Calculated properties

## Ta3Be2Si in Fd-3m, (100) surface
r²SCAN results
work function: 4.5 eV

## B2Gd3N3Ni2(112) slab in #139
r²SCAN results
work function: 2.8 eV

## A15 Mo3Ga in Pm-3n, (100) surface
r²SCAN results
work function: 4.3 eV

## Cu2Lu5Pd2(110) slab in #139
r²SCAN results
work function: 3.4 eV

## Ni2PdPt2(0001) slab in #166
r²SCAN results
work function: 5.1 eV

## Hf8N(10-1) slab in #10
r²SCAN results
work function: 4.1 eV

## Au12Ti(100) slab in #204
r²SCAN results
work function: 5.0 eV

## C3Mo2Zr2(001) slab in #12
r²SCAN results
work function: 4.0 eV

## Al4Fe3(201) slab in #12
r²SCAN results
work function: 4.4 eV

## Mg5Ag9 in Cm, (010) surface
r²SCAN results
work function: 3.9 eV

## Ir3Ni2Th(30-31) slab in #191, spin-unpolarized
r²SCAN results
work function: 4.5 eV

## GdPd6Sn(110) slab in #225
r²SCAN results
work function: 4.0 eV

## L12 Pt3Sn(111) slab
GGA-PBEsol results
work function: 5.2 eV

## Yb4ZrN4 in C2/m, (001) surface
r²SCAN results
work function: 2.7 eV

## Co3Ga4La(102) slab in #123
r²SCAN results
work function: 4.0 eV

## Al2NTi2(0001) slab in #164
r²SCAN results
work function: 4.1 eV